{"formula": "theta-aluminum(III) oxide", "case": "interstitial H neighboring a vacant Al site, S = 3/2 center of charge +1 and roughly Cs symmetry, on the Al site coordinated by 4 O at 1.77 Å on average", "xc": "PBEsol on HSE06 geometries", "total spin-up minus spin-down population of the Al atoms [electrons]": -0.04, "total spin-up minus spin-down population of the H atoms [electrons]": 0.00, "total spin-up minus spin-down population of the O atoms [electrons]": 3.04}
{"formula": "wurtzite AlN", "sg": "P63mc", "case": "Ge on Al's site next to a vacancy of Al, charge +1, spin 3/2, about Cs symmetry", "xc": "r²SCAN on HSE06 geometries", "total spin-up minus spin-down population of the Al atoms [electrons]": 0.01, "total spin-up minus spin-down population of the Ge atoms [electrons]": 0.00, "total spin-up minus spin-down population of the N atoms [electrons]": 2.99}
{"formula": "MgO", "sg": "Fm-3m", "case": "Al on Mg's site next to a vacancy of Mg, charge 0, spin 1/2, about Cs symmetry", "xc": "DD-PBE0 on HSE06 geometries", "remark": "HSE06, which gave the structure, may spread the hole too far; its structure isn't quite that of the measured centre", "total spin-up minus spin-down population of the Al atoms [electrons]": 0.00, "total spin-up minus spin-down population of the Mg atoms [electrons]": -0.01, "total spin-up minus spin-down population of the O atoms [electrons]": 1.01}